DFT results

The 24 In atoms in amorphous multicomponent oxide with In, Ga and Zn cations in a mole ratio of 2:1:3 (defect-free, quenched sample 2) was studied in r2SCAN meta-GGA (remark: not checked against measurements; a learned potential made the glass), where its mean initial-state In 1s binding-energy shift (of the 15 bonded to 5 O, relative to the mean of all) equals -0.06 eV and its mean initial-state In 1s binding-energy shift (of the 8 bonded to 6 O, relative to the mean of all) equals 0.06 eV.

Within r2SCAN meta-GGA, the 32 In atoms in amorphous multicomponent oxide with In, Ga and Zn cations in a mole ratio of 4:2:3 (defect-free, quenched sample 1) (remark: not checked against measurements; a learned potential made the glass) is found to have a mean initial-state In 1s binding-energy shift (of the 14 bonded to 5 O, relative to the mean of all) of 0.01 eV and a mean initial-state In 1s binding-energy shift (of the 17 bonded to 6 O, relative to the mean of all) of -0.03 eV.

The 12 In atoms in amorphous multicomponent oxide with In, Ga and Zn cations in a mole ratio of 1:4:1 (defect-free, quenched sample 1) was studied in r2SCAN meta-GGA (remark: not checked against measurements; a learned potential made the glass), where its mean initial-state In 1s binding-energy shift (of the 7 bonded to 5 O, relative to the mean of all) equals 0.13 eV and its mean initial-state In 1s binding-energy shift (of the 5 bonded to 6 O, relative to the mean of all) equals -0.19 eV.

Within r2SCAN meta-GGA, the 18 In atoms in a-InZnO (In:Zn = 1:3) (defect-free, quenched sample 3) (remark: not checked against measurements; a learned potential made the glass) is found to have a mean initial-state In 1s binding-energy shift (of the 10 bonded to 5 O, relative to the mean of all) of 0.12 eV and a mean initial-state In 1s binding-energy shift (of the 8 bonded to 6 O, relative to the mean of all) of -0.15 eV.

The 28 In atoms in amorphous In-Ga-Zn oxide (In:Ga:Zn = 2:1:2) (defect-free, quenched sample 3) was studied in r2SCAN meta-GGA (remark: not checked against measurements; a learned potential made the glass), where its mean initial-state In 1s binding-energy shift (of the 13 bonded to 5 O, relative to the mean of all) equals 0.08 eV and its mean initial-state In 1s binding-energy shift (of the 15 bonded to 6 O, relative to the mean of all) equals -0.07 eV.

The 36 In atoms in amorphous In-Ga-Zn oxide (In:Ga:Zn = 2:1:1) (defect-free, quenched sample 6) was studied in r2SCAN meta-GGA (remark: not checked against measurements; a learned potential made the glass), where its mean initial-state In 1s binding-energy shift (of the 14 bonded to 5 O, relative to the mean of all) equals -0.03 eV and its mean initial-state In 1s binding-energy shift (of the 21 bonded to 6 O, relative to the mean of all) equals 0.01 eV.

The 28 In atoms in amorphous In-Ga-Zn oxide (In:Ga:Zn = 2:2:1) (defect-free, quenched sample 6) was studied in r2SCAN meta-GGA (remark: not checked against measurements; a learned potential made the glass), where its mean initial-state In 1s binding-energy shift (of the 18 bonded to 5 O, relative to the mean of all) equals 0.00 eV and its mean initial-state In 1s binding-energy shift (of the 9 bonded to 6 O, relative to the mean of all) equals -0.06 eV.

The 7 In atoms in amorphous multicomponent oxide with In, Ga and Zn cations in a mole ratio of 1:3:6 (defect-free, quenched sample 2) was studied in r2SCAN meta-GGA (remark: not checked against measurements; a learned potential made the glass), where its mean initial-state In 1s binding-energy shift (of the 3 bonded to 5 O, relative to the mean of all) equals 0.15 eV and its mean initial-state In 1s binding-energy shift (of the 4 bonded to 6 O, relative to the mean of all) equals -0.11 eV.

The 24 In atoms in InGaZnO4 (amorphous, low density, 4.75 g/cm³) (defect-free, quenched sample 5) was studied in r2SCAN meta-GGA (remark: not checked against measurements; a learned potential made the glass), where its mean initial-state In 1s binding-energy shift (of the 21 bonded to 5 O, relative to the mean of all) equals 0.02 eV and its mean initial-state In 1s binding-energy shift (of the 3 bonded to 6 O, relative to the mean of all) equals -0.14 eV.

Within r2SCAN meta-GGA, the 40 In atoms in amorphous multicomponent oxide with In, Ga and Zn cations in a mole ratio of 5:1:3 (defect-free, quenched sample 3) (remark: not checked against measurements; a learned potential made the glass) is found to have a mean initial-state In 1s binding-energy shift (of the 21 bonded to 5 O, relative to the mean of all) of 0.00 eV and a mean initial-state In 1s binding-energy shift (of the 18 bonded to 6 O, relative to the mean of all) of -0.01 eV.

Within r2SCAN meta-GGA, the 54 In atoms in amorphous In-Ga oxide (In:Ga = 3:1) (defect-free, quenched sample 3) (remark: not checked against measurements; a learned potential made the glass) is found to have a mean initial-state In 1s binding-energy shift (of the 20 bonded to 5 O, relative to the mean of all) of 0.08 eV and a mean initial-state In 1s binding-energy shift (of the 33 bonded to 6 O, relative to the mean of all) of -0.05 eV.

Within r2SCAN meta-GGA, the 48 In atoms in amorphous multicomponent oxide with In, Ga and Zn cations in a mole ratio of 4:1:1 (defect-free, quenched sample 2) (remark: not checked against measurements; a learned potential made the glass) is found to have a mean initial-state In 1s binding-energy shift (of the 24 bonded to 5 O, relative to the mean of all) of 0.12 eV and a mean initial-state In 1s binding-energy shift (of the 23 bonded to 6 O, relative to the mean of all) of -0.11 eV.

Within r2SCAN meta-GGA, the 36 In atoms in a-InGaO (In:Ga = 1:1) (defect-free, quenched sample 4) (remark: not checked against measurements; a learned potential made the glass) is found to have a mean initial-state In 1s binding-energy shift (of the 16 bonded to 5 O, relative to the mean of all) of 0.03 eV, a mean initial-state In 1s binding-energy shift (of the 15 bonded to 6 O, relative to the mean of all) of -0.05 eV and a mean initial-state In 1s binding-energy shift (of the 3 bonded to 7 O, relative to the mean of all) of 0.24 eV.

Within r2SCAN meta-GGA, the 72 In atoms in a-In2O3 (defect-free, quenched sample 4) (remark: not checked against measurements; a learned potential made the glass) is found to have a mean initial-state In 1s binding-energy shift (of the 30 bonded to 5 O, relative to the mean of all) of 0.11 eV and a mean initial-state In 1s binding-energy shift (of the 40 bonded to 6 O, relative to the mean of all) of -0.08 eV.

The 48 In atoms in a-InZnO (In:Zn = 2:1) (defect-free, quenched sample 2) was studied in r2SCAN meta-GGA (remark: not checked against measurements; a learned potential made the glass), where its mean initial-state In 1s binding-energy shift (of the 20 bonded to 5 O, relative to the mean of all) equals 0.04 eV and its mean initial-state In 1s binding-energy shift (of the 27 bonded to 6 O, relative to the mean of all) equals -0.04 eV.